DFT results

[vdW-DF-cx] PbSnGa₂Au₅ (Cm) (remark: doubtful: it includes the strain energy of another functional's geometry): energy of mixing ΔE_mix (reference states: Au₅Ga₂Sn₂ and Au₅Ga₂Pb₂, both in space group P1̄) = 1.826 meV per atom